Simulation summary

At the r²SCAN level, the NiAsO<sub>3</sub> (-111) surface (P1, #1) (remark: may be polar) shows a surface energy of 0.76 J/m2.
At the r²SCAN level, NiCrO<sub>4</sub> (nickel chromium oxide) (Cmcm, #63) shows a density of 4.27 g/cm³, an energy above competing phases of -91 meV/atom and a cohesive energy of 4.90 eV/atom.
According to Boltzmann equation in r2SCAN+U, with Mo's mass set to 27, MgMo<sub>2</sub>O<sub>4</sub> (magnesium molybdenum oxide) (Fd-3m, #227) (temperature: 300, mass of: Mo, mass: 27.0) (remark: without scattering by spins) has a mean lattice thermal conductivity at 300 K by the Boltzmann equation in r2SCAN+U, with one element's mass changed of 39.82 W/(m K), a lattice thermal conductivity in its best direction at 300 K by the Boltzmann equation in r2SCAN+U, with one element's mass changed of 39.82 W/(m K), a lattice thermal conductivity in its worst direction at 300 K by the Boltzmann equation in r2SCAN+U, with one element's mass changed of 39.82 W/(m K), a ratio of the best direction's lattice thermal conductivity to the worst's at 300 K by the Boltzmann equation in r2SCAN+U, with one element's mass changed of 1.00, a mean lattice thermal conductivity with one isotope of each element at 300 K by the Boltzmann equation in r2SCAN+U, with one element's mass changed of 41.46 W/(m K) and a lattice thermal conductivity along a at 300 K by the Boltzmann equation in r2SCAN+U, with one element's mass changed of 39.82 W/(m K).
At the r²SCAN level, Ca<sub>4</sub>OsN<sub>4</sub> (calcium osmium nitride) (P-1, #2) shows a spin polarisation of the current, negative for the minority spin of 0.00 %, a lowest plasma frequency of any direction of 0.27 eV, a highest plasma frequency of any direction of 0.45 eV, a resistivity times mean free path of 421.9 10⁻¹⁶ Ω m², a resistivity times mean free path, along the best axis of 302.1 10⁻¹⁶ Ω m² and a resistivity times mean free path, along the worst axis of 657.5 10⁻¹⁶ Ω m².
According to r²SCAN, the Ti-Ni compound Ti<sub>3</sub>Ni<sub>13</sub> (P-6m2, #187) has a density of 8.42 g/cm³, an energy above competing phases of 42 meV/atom, a cohesive energy of 4.95 eV/atom and a states at Fermi level of 0.85 per eV per atom.
According to r2SCAN+rVV10, ordered ZnSe<sub>0.2</sub>S<sub>0.8</sub> (I-4m2, #119) has a formation energy of -0.94 eV/atom.
According to r²SCAN, the Ag-Zn-Ga compound Ag<sub>8</sub>Zn<sub>2</sub>Ga (C2/m, #12) has a density of 9.70 g/cm³, an energy above competing phases of 22 meV/atom, a cohesive energy of 2.62 eV/atom and a states at Fermi level of 0.26 per eV per atom.
At the r²SCAN level, the Sr-Pd-Al compound Sr<sub>2</sub>PdAl<sub>2</sub> (C2/c, #15) shows a London penetration depth without defects in r2SCAN, with any correction for spin-orbit coupling of 89 nm, a coherence length without defects in r2SCAN, with any correction for spin-orbit coupling of 1256 nm, a product of λ and the phonons' mean square energy in r2SCAN, with any correction for spin-orbit coupling of 115 meV² and a logarithmic mean energy of the phonons that couple in r2SCAN, with any correction for spin-orbit coupling of 12.1 meV.
At the r²SCAN level, Be<sub>3</sub>Si<sub>9</sub>B<sub>36</sub>C (R3m, #160) shows a largest coupling of a longitudinal thickness vibration of 0.2 %, a largest longitudinal piezoelectric strain coefficient of 0.9 pC/N, a largest longitudinal piezoelectric stress coefficient of 0.26 C/m², a largest transverse coefficient e31,f of a clamped film of 0.13 C/m², a largest longitudinal piezoelectric voltage coefficient of 8.6 mV m/N and a largest harvesting figure e31,f²/ε of 0.2 GPa.
According to r2SCAN+rVV10, Al<sub>2</sub>GeTe (I-42d, #122) has a shear modulus of 33 GPa and a Young's modulus of 82 GPa.
According to r2SCAN+U, spiroffite-type Co<sub>2</sub>Te<sub>3</sub>O<sub>8</sub> has a largest atomic moment of 2.59 μB, a magnetisation of 0.00 T and a lead of parallel spins over the best other order of -15 meV per magnetic atom.
According to r²SCAN, Pr4AsS3 (Pm-3m) (remark: 4f moments left out) has a net magnetic moment of 0.00 μB/atom.
According to r²SCAN, the Ce-Zr-Pb compound CeZr<sub>2</sub>Pb (Cmcm, #63) has a density of 7.87 g/cm³, an energy above competing phases of -6 meV/atom, a cohesive energy of 4.93 eV/atom and a states at Fermi level of 0.77 per eV per atom.
According to HSE, InSbSe<sub>2</sub> (R-3m, #166) has a calculated band gap of 0.00 eV.
At the r²SCAN level, the (11-20) face of Na-Pd-Tl compound Na<sub>5</sub>Pd<sub>2</sub>Tl<sub>5</sub> (R-3m, #166) shows a work function of 3.24 eV.
At the r²SCAN level, Sc<sub>3</sub>As<sub>2</sub>S (Immm, #71) shows a density of 4.47 g/cm³, an energy above competing phases of -5 meV/atom, a cohesive energy of 5.26 eV/atom and a states at Fermi level of 0.28 per eV per atom.